Simulation summary

Task: estimate the DD-PBE0 on HSE06 geometries result for the barium-niobium pair (Ba_Hf–Nb_Hf) in monoclinic hafnium oxide (P21/c) (charge 0, spin 1/2, about C1 symmetry, nucleus: Hf with 7 O at 2.00 to 2.77 Å, 2.77 Å from the atom with the most spin) (remark: this charge is never the stable one; the isotropic part lacks core polarization).
Answer: isotropic ¹⁷⁷Hf hyperfine coupling a -14.4 MHz and axial ¹⁷⁷Hf hyperfine coupling b (A∥ = a + 2b) 0.30 MHz